wurtzite AlN with Sr on 8.33% of the cation sites and Si on 8.33% of the cation sites, stress-free, one quasi-random Al40Sr4Si4N48 cell, uniform polarization reversal through the layered hexagonal structure by r²SCAN+rVV10 (remark: this method missed its lab check; real films switch at far lower fields) -> intrinsic coercive field for forward switching, from the steepest slope of the energy path 37.9 MV/cm, backward intrinsic coercive field (maximum-slope estimate from the switching path) 38.5 MV/cm